clean ruthenium (0001) surface, phenol adsorbed, slab cell with a surface area of 1.01 nm²
functional: rev-vdW-DF2//r2SCAN+rVV10
remark: this method missed its lab check on desorption
molecular adsorption energy (negative if bound): -2.48 eV

amorphous Al2O3 surface with an OH density of 7.2 nm⁻², (tert-butyl)(dimethylamino)dimethylsilane adsorbed, slab cell with a surface area of 1.11 nm²
functional: HSE06-D3(BJ)//r2SCAN+rVV10
remark: not checked against measurements; one patch of a glass that a learned potential made; the slab has a lower form
molecular adsorption energy (negative if bound): -1.16 eV

amorphous TiO2 surface with an OH density of 4.1 nm⁻², HfCl4 adsorbed on a full inhibitor layer of acetylacetone (enol) (bound by Hacac + OH* → C5H7O2* + H2O; 2.0 per nm²), slab cell with a surface area of 1.46 nm²
functional: HSE06-D3(BJ)//r2SCAN+rVV10
remark: not checked against measurements; one patch of a glass that a learned potential made
molecular adsorption energy (negative if bound): -2.18 eV

AlN(0001) with θ(NH2) = 0.75 and θ(NH3) = 0.25 per top-layer Al atom, trichloro(cyclopentadienyl)hafnium adsorbed, slab cell with a surface area of 1.00 nm²
functional: rev-vdW-DF2//r2SCAN+rVV10
remark: not checked against measurements; the polar slab has an unscreened field
molecular adsorption energy (negative if bound): -0.56 eV

clean TiN (100) facet, MoCl5 adsorbed on a full inhibitor layer of pivalic acid (bound by tBuCOOH → C5H9O2* + ½ H2; 3.9 per nm²), slab cell with a surface area of 1.78 nm²
functional: rev-vdW-DF2//r2SCAN+rVV10
remark: not checked against measurements; the adsorbed precursor is ionized, so this holds only at about one per cell; the reference layer relaxed to a lower form
molecular adsorption energy (negative if bound): -1.23 eV

amorphous SiO2 with a methylated surface, used as a model of SiOCH, having 2.8 Si-CH3 and 1.4 OH per square nanometer, triisobutylaluminium adsorbed, slab cell with a surface area of 1.45 nm²
functional: optB88-vdW//r2SCAN+rVV10
remark: not checked against measurements; crowded by its periodic images; one patch of a glass that a learned potential made; the slab may have a lower form
molecular adsorption energy (negative if bound): -1.57 eV

amorphous HfO2 with 6.7 OH per nm², pivalic acid adsorbed, 1.19 nm² cell
functional: optB88-vdW//r2SCAN+rVV10
remark: not checked against measurements; one patch of a glass that a learned potential made
molecular adsorption energy (negative if bound): -1.57 eV

clean molybdenum (110) surface, MoOF4 adsorbed on a full inhibitor layer of butanethiol (bound by BuSH → C4H9S* + ½ H2; 5.9 per nm²), less one molecule per cell,, slab cell with a surface area of 1.54 nm²
functional: r2SCAN+rVV10
remark: not checked against measurements; it binds more strongly between the inhibitors; the adsorbed precursor is ionized, so this holds only at about one per cell
molecular adsorption energy (negative if bound): -1.68 eV

amorphous MoO3 surface bearing 4.1 OH groups per square nanometer, a model of the native oxide on Mo metal, ethanol adsorbed, slab cell with a surface area of 1.46 nm²
functional: HSE06-D3(BJ)//r2SCAN+rVV10
remark: not checked against measurements; one patch of a glass that a learned potential made
molecular adsorption energy (negative if bound): -1.07 eV

clean copper (111) surface, bis(cyclopentadienyl)cobalt adsorbed on a full inhibitor layer of butanethiol (bound by BuSH → C4H9S* + ½ H2; 6.1 per nm²), slab cell with a surface area of 1.48 nm²
functional: rev-vdW-DF2//r2SCAN+rVV10
remark: not checked against measurements
molecular adsorption energy (negative if bound): -0.32 eV

amorphous WO3 with 4.1 OH/nm² (model of the native oxide on W), dicarbonyl(cyclopentadienyl)(ethyl)ruthenium adsorbed, slab cell with a surface area of 1.46 nm²
functional: optB88-vdW//r2SCAN+rVV10
remark: not checked against measurements; one patch of a glass that a learned potential made
molecular adsorption energy (negative if bound): -0.93 eV

a-Si3N4 with an areal density of 4.3 per nm² for NH2 and 4.3 per nm² for NH, 1,2,4-triazole adsorbed, slab cell with a surface area of 1.16 nm²
functional: HSE06-D3(BJ)//r2SCAN+rVV10
remark: not checked against measurements; one patch of a glass that a learned potential made; the slab has a lower form
molecular adsorption energy (negative if bound): -1.12 eV

bare C54-TiSi2(001), HfCl4 adsorbed on a full inhibitor layer of (dimethylamino)trimethylsilane (bound by SiMe3(NMe2) → SiC3H9* + C2H6N*; 1.3 per nm²), less one molecule per cell,, 1.57 nm² cell
functional: optB88-vdW//r2SCAN+rVV10
remark: not checked against measurements; its electronic state is in doubt; the slab has a lower form
molecular adsorption energy (negative if bound): -3.67 eV

clean tungsten (110) surface, MoCl5 adsorbed on a full inhibitor layer of 1,3-dimethylimidazol-2-ylidene (bound by IMe → C5H7N2* + ½ H2; 3.4 per nm²), slab cell with a surface area of 1.48 nm²
functional: r2SCAN+rVV10
remark: not checked against measurements
molecular adsorption energy (negative if bound): -3.44 eV

amorphous Ta2O5 surface with an OH density of 4.7 nm⁻², tetrakis(dimethylamido)hafnium adsorbed on a full inhibitor layer of acetylacetone (enol) (bound by Hacac + OH* → C5H7O2* + H2O; 3.1 per nm²), less one molecule per cell,, slab cell with a surface area of 1.27 nm²
functional: HSE06-D3(BJ)//r2SCAN+rVV10
remark: not checked against measurements; one patch of a glass that a learned potential made; the slab has a lower form
molecular adsorption energy (negative if bound): -0.84 eV

hydroxylated monoclinic ZrO2(-111), with 4.5 bridging OH per nm², bis(ethylcyclopentadienyl)ruthenium adsorbed, 1.33 nm² cell
functional: optB88-vdW//r2SCAN+rVV10
remark: not checked against measurements
molecular adsorption energy (negative if bound): -1.15 eV

a-Si2N2O surface with 1.7 NH2 nm⁻², 3.4 OH nm⁻² and 3.4 NH nm⁻², MoF6 adsorbed, slab cell with a surface area of 1.18 nm²
functional: rev-vdW-DF2//r2SCAN+rVV10
remark: not checked against measurements; includes a surface proton's move; one patch of a glass that a learned potential made; the slab has a lower form
molecular adsorption energy (negative if bound): -1.00 eV